First-principles data

Calculations on Mg3Pd2Hg3 (P-62m) with DFT-r2SCAN yield an absorption of a small sphere in water (400 to 700 nm) of 16 μm²/μm³ and an absorption of a small sphere in water (700 to 1350 nm) of 2.1 μm²/μm³. With DFT-r2SCAN, we obtain for BaPtSi2 (Pmmn) a volume of 22.6 Å³ per atom. Calculations on Tl2Zr2S5 (C2/c) with r²SCAN+rVV10 yield a mean Bader charge (Tl) of 0.65 e, a mean Bader charge (Zr) of 2.14 e and a mean Bader charge (S) of -1.12 e. Calculations on MgZn2-type HoRe2 with DFT-r2SCAN yield a reflectance (450 nm) of 55 %, a reflectance (550 nm) of 60 %, a reflectance (633 nm) of 66 % and a reflectance (650 nm) of 66 %. With DFT-r2SCAN, we obtain for Zr2VNi (P4/mmm) a plasma frequency of 3.08 eV, a rms Fermi velocity of 2.36 ×10⁵ m/s, a resistivity times mean free path of 14.4 ×10⁻¹⁶ Ω m², a lowest plasma frequency of 2.76 eV, a highest plasma frequency of 3.23 eV and a resistivity times mean free path along best axis of 13.2 ×10⁻¹⁶ Ω m². Calculations on Cu5Si (pentacopper silicide) (P4/mmm) with DFT-r2SCAN yield a mean Bader basin volume (Cu) of 11.4 Å³ and a mean Bader basin volume (Si) of 13.0 Å³. Calculations on Zn3AsI2Cl (Pm) with r²SCAN+rVV10 shifted to the HSE06 gap yield a refractive index at long wavelengths of 2.29, an electronic permittivity of 5.24, a refractive index at 589 nm of 2.46, a birefringence at long wavelengths of 0.075, a birefringence at 589 nm of 0.137 and an onset of direct absorption at 1 per μm of 2.40 eV. Calculations on CsTlTeF6 (P3) with DFT-r2SCAN yield a calculated band gap of 4.70 eV. Calculations on HfZn5 (Cmmm) with DFT-r2SCAN yield a unscreened plasma energy of free electrons of 5.84 eV, a least unscreened plasma energy over polarisations of 5.47 eV, a lowest plasmon of 14.01 eV, a plasmonic quality −ε1/ε2 at 633 nm of 0.20, a sunlight absorbed by an opaque piece of 39 % and a daylight through a 10 nm film of 26 %. With r²SCAN+rVV10, we obtain for Y4SnSb2 (I-42d) a sizes of spin moments (with spin-orbit coupling, Y) of 0.24 μB and a net spin moment (with spin-orbit coupling) of 1.99 μB per formula unit. With r²SCAN+rVV10 shifted to the HSE06 gap, we obtain for CH4Co2O7P2 (C2/c) an onset of direct absorption at 1 per μm of 4.53 eV, a calculated onset above band gap of 0.09 eV, an onset of direct absorption at 10 per μm of 7.61 eV, a direct absorption at 589 nm of 0.00 per μm and an efficiency of an ideal solar cell 0.5 μm thick by direct absorption of 0.0 %. With DFT-r2SCAN, we obtain for TlSr3RhO6 (R-3c) an electron mass (in the ab plane) of 0.62 m_e and an electron mass (along c) of 0.55 m_e. With DFT-r2SCAN, we obtain for ScTiFeSi2 (C2/m) a plasma frequency of 1.93 eV, a rms Fermi velocity of 1.80 ×10⁵ m/s, a resistivity times mean free path of 25.6 ×10⁻¹⁶ Ω m², a lowest plasma frequency of 1.59 eV, a highest plasma frequency of 2.17 eV and a resistivity times mean free path along best axis of 20.5 ×10⁻¹⁶ Ω m². With DFT-r2SCAN, we obtain for Ca2LaNi3Pt6 (R-3m) a calculated band gap with spin-orbit coupling of 0.00 eV. With DFT-r2SCAN, we obtain for CaRuPdSi2 (I-4m2) a mean Bader basin volume (Ca) of 12.9 Å³, a mean Bader basin volume (Ru) of 20.2 Å³, a mean Bader basin volume (Pd) of 19.5 Å³ and a mean Bader basin volume (Si) of 15.9 Å³. Calculations on BaSrGa2Ge2 (P63/mmc) with DFT-r2SCAN yield a mean Bader charge (Ba) of 1.20 e, a mean Bader charge (Sr) of 1.35 e, a mean Bader charge (Ga) of -0.33 e and a mean Bader charge (Ge) of -0.95 e.